Calculated properties

PET-OMat-S (machine-learned potential) gives InGaBi2 (space group Pmm2) (remark: doubtful: it relaxed to a cell whose proportions differ from the given one's by over 8%) an enthalpy of formation of 0.07 eV atom⁻¹.
r2SCAN meta-GGA gives Pb3HgTe4 (space group P1) (P1 order with 46% unlike pairs) an enthalpy of formation of -0.38 eV atom⁻¹.
MS1 predicts that NbAsO5 (space group P4/nmm) has an enthalpy of formation of -2.02 eV atom⁻¹.
r2SCAN-L predicts that Al3Pd2U (space group P6/mmm) (remark: not the ground state) has an enthalpy of formation of -0.74 eV atom⁻¹.
vdW-DF2 predicts that ZnHg2CdTe4 (space group R3m) has an enthalpy of formation of -0.21 eV atom⁻¹.
PET-MAD-S 1.6 (machine-learned potential) gives Cd5BeSSe5 (space group P3m1) an enthalpy of formation of -0.72 eV atom⁻¹.
r2SCAN meta-GGA predicts that NaBe2Zn2P3 (space group R3m) (R3m order with 67% unlike pairs) has an enthalpy of formation of -0.36 eV atom⁻¹.
TPSS predicts that InBaO3 (space group Pm-3m) has an enthalpy of formation of -1.82 eV atom⁻¹.
RPA@PBEsol gives Cu2NbMg (space group Fm-3m) (remark: doubtful: it includes the strain energy of another functional's geometry) an enthalpy of formation of 0.07 eV atom⁻¹.
r2SCAN meta-GGA gives Ti4MoRh3 (space group P4/mmm) an enthalpy of formation of -0.69 eV atom⁻¹.
rev-vdW-DF2 predicts that Ga2Sb4N3P3 (space group P3m1) has an enthalpy of formation of 0.24 eV atom⁻¹.
rVV10 predicts that C6H4BCl3N2Te (space group C2/m) has an enthalpy of formation of -0.27 eV atom⁻¹.
DFT-LDA gives C3S2 (space group Cmce) (remark: doubtful: it includes the strain energy of another functional's geometry) an enthalpy of formation of 0.74 eV atom⁻¹.
r2SCAN meta-GGA gives Pb3Cd2O8 (space group C2/m) an enthalpy of formation of -1.07 eV atom⁻¹.
DFT (PBEsol) gives CoIr2Nb (space group Cmcm) an enthalpy of formation of -0.50 eV atom⁻¹.
mBEEF gives Ni4La2GeSb3 (space group P-4m2) an enthalpy of formation of -0.82 eV atom⁻¹.